First-principles data

* scandium tantalate (ScTaO4) (P2/m), 2D sheet, 3 ML: DFT (PBEsol) ionization potential 8.15 eV
* WTiK2N4 (I-4), point defect Ti_{W}^{×}, 40-atom host supercell: DD-RSH-CAM theoretical gap between filled and empty levels 0.000 eV, net spin moment of the cell 2 μB, largest spin moment on one atom 0.385 μB
* MgPd2Cu (P4/mmm), neutral Pd-on-Mg antisite, 32-atom cell: r2SCAN meta-GGA mean outward shift of the defect site's first shell of neighbours 0.004 Å, largest shift of a host atom 0.042 Å
* orthorhombic ZnSiN2 (Pna21), Fe substituting for Si, 1 in 8: r2SCAN+rVV10 net spin moment of the cell 4 μB, largest spin moment on one atom 3.120 μB
* Rh3Ni (I4/mmm): DFT (PBEsol) bulk modulus 271 GPa
* In2KClBr2(110) surface (I4/mmm), film thickness 9.6 Å: HLE16 electron affinity 2.46 eV
* ZnCaSbH(11-20) surface (R3m), film thickness 8.6 Å: mBEEF theoretical smallest direct gap 1.633 eV
* In8P3As5 (Cm), Pb substituting for In (site 6 of 6), 1 in 16: SCAN+rVV10 (remark: doubtful: it includes the strain energy of another functional's geometry) substitution energy 1.40 eV
* CdAuCs2O(010) surface (P21/m), film thickness 7.3 Å: r2SCAN+D3(BJ) theoretical band gap 0.00 eV
* GeSi7 (Pmm2): r2SCAN meta-GGA lattice constant a 6.370 Å, lattice constant b 7.700 Å, lattice constant c 6.668 Å
* In5Sc3 (Cmmm), point defect Ga_{In} (site 3 of 3), sublattice concentration 1/20: HSE06 hybrid DFT density of states within about 0.4 eV of the Fermi level 0.456 states/eV per atom
* Ag2GeS2Se(100) surface (Cmc21), film thickness 5.9 Å: HSE12s theoretical smallest direct gap 2.635 eV
* Al5Ni2Zr(100) surface (I4/mmm), film thickness 10.0 Å: SG4 density of states within about 0.2 eV of the Fermi level 0.444 states/eV per atom
* Y2Ge2Bi (P4/mbm), neutral Y vacancy, 30-atom cell, from the pure elements: HSE06 hybrid DFT (remark: doubtful: it includes the strain energy of another functional's geometry) formation energy 2.45 eV
* Sn4S3Se2Te3 (P3m1): GAM density of states within about 0.4 eV of the Fermi level 0.256 states/eV per atom
* Ga2SeS, point defect Vac_{Ga}^{×} (next to 1 Ga, 2 S and 1 Se) in a sheet, relative to the pure elements, supercell of 32 atoms: MACE-MPA-0 (machine-learned potential) formation energy 2.27 eV
* Cu4Ni3 (C2/m): PET-OMat-S (machine-learned potential) lowest optical phonon at the zone centre (negative if imaginary) 15.70 cm⁻¹
* InAgSTe(010) surface (Cc), film thickness 8.6 Å: r2SCAN meta-GGA ionization potential 5.74 eV
* strontium nitride hydride (Sr2NH) (P-3m1): RS-DDH theoretical band gap 2.99 eV
* ZnAs2 (P21/c): HSE12 theoretical widest gap near the Fermi level 1.135 eV, theoretical gap between filled and empty levels 1.135 eV [experimental value: band gap 0.92 eV]
* YNiZn4 (P-6m2), Ga substituting for Zn (8-fold site), 4.17% Ga: r2SCAN+rVV10 density of states within about 0.4 eV of the Fermi level 0.490 states/eV per atom
* monoclinic tungsten trioxide (P21/c), point defect Pb_{W} (site 2 of 2), sublattice concentration 1/8: BEEF-vdW (remark: doubtful) net spin moment of the cell 1.905 μB
* Rh3Ta(0001) surface (P63/mmc), film thickness 6.6 Å: HISS density of states within about 0.2 eV of the Fermi level 0.633 states/eV per atom
* NiUSr2O6 (Fm-3m): HSE06 hybrid DFT (remark: doubtful) bulk modulus 132 GPa
* Sn5Pd (Fmmm): HSE06 hybrid DFT density of states within about 0.4 eV of the Fermi level 0.390 states/eV per atom
* CdZn3Cs4As4 (I-42m): DFT (PBEsol) shear modulus (Hill average) 14.39 GPa, Young's modulus (Hill average) 34.69 GPa, highest zone-centre vibration of the computed cell 192.8 cm⁻¹, energy of mixing from CsCdAs and CsZnAs in the P4/nmm structure 9.758 meV/atom, Poisson's ratio (Hill average) 0.205, longitudinal speed of sound in a polycrystal 2.641 km/s
* chromium(III) oxychloride (CrOCl) (Pmmn), 2D sheet, 2 ML: LDA+U electron affinity 5.44 eV
* HfBe2 (P6/mmm), point defect Ti_{Hf}, sublattice concentration 1/12: MS-PBEl density of states within about 0.4 eV of the Fermi level 0.557 states/eV per atom
* GaCuSr2O3S (P4/nmm), point defect Sn_{Ga}, Sn doping level: 25%: HSE06 hybrid DFT theoretical gap between filled and empty levels 0.000 eV
* ReZrSe4, point defect In_{Re} in a sheet, sublattice concentration 1/6: HSEsol density of states within about 0.4 eV of the Fermi level 0.281 states/eV per atom
* α-ZrI2 (P21/m), sheet, 1 layer: DFT-LDA theoretical band gap 0.42 eV [experimental value: bulk ZrI2 (α (β-MoTe2 type), P21/m): band gap 0.1 eV (approximate, electrical)]
* MoWGe4 (Cmmm): r2SCAN+SOC volume 15.1 Å³ per atom